DFT results

* Hf₂CN [R3̄m], (101̄4) face: DFT (r2SCAN) adsorption energy of O by r2SCAN -0.171 eV
* Sc₂SbS [Pnma], (111) face: DFT (r2SCAN) adsorption energy of O by r2SCAN -2.745 eV
* D019 Fe₃Ga, (0001) face, slab: large: DFT (r2SCAN) adsorption energy of O by r2SCAN -0.782 eV
* NbMnCo₂ [Fm3̄m], (110) face, slab: large: DFT (r2SCAN) adsorption energy of O by r2SCAN -1.963 eV
* Cu(BF₄)F [C2/c], (110) face: DFT (r2SCAN) adsorption energy of O by r2SCAN 4.607 eV, adsorption energy of OOH by r2SCAN 4.36 eV, adsorption energy of O less that of OOH by r2SCAN 0.24 eV
* Ca₂Rh₂Sb [C2/c], (111̄) face: DFT (r2SCAN) adsorption energy of O by r2SCAN -1.68 eV, adsorption energy of C by r2SCAN 1.93 eV, adsorption energy of C less that of O by r2SCAN 3.609 eV
* ScCo2Ni2InSn2 [P-4m2], (112) surface, slab: large: DFT (r2SCAN) adsorption energy of O by r2SCAN -1.08 eV
* Mn₅Fe₅Si₆ [Amm2], (010) face, slab: large: DFT (r2SCAN) adsorption energy of O by r2SCAN 0.80 eV
* Fe₃AlC [R3̄m], (101̄1) face: DFT (r2SCAN) adsorption energy of O by r2SCAN -0.80 eV, adsorption energy of N by r2SCAN -0.55 eV, adsorption energy of N less that of O by r2SCAN 0.247 eV
* Mn₆Ni₁₆Si₇ [Fm3̄m], (111) face, slab: large: DFT (r2SCAN) adsorption energy of O by r2SCAN -1.47 eV
* SrIr₄B₄ [P4₂/n], (100) face: DFT (r2SCAN) adsorption energy of O by r2SCAN -1.32 eV, adsorption energy of C by r2SCAN 2.22 eV, adsorption energy of C less that of O by r2SCAN 3.54 eV
* NiSnP [P2₁/c], (100) face: DFT (r2SCAN) adsorption energy of O by r2SCAN 0.34 eV, adsorption energy of C by r2SCAN 3.60 eV, adsorption energy of C less that of O by r2SCAN 3.261 eV